## FeRu(BO₃)₂ in R3̄
r2SCAN+U results
energy by which FM order is favored over the best competing order: 3 meV per magnetic atom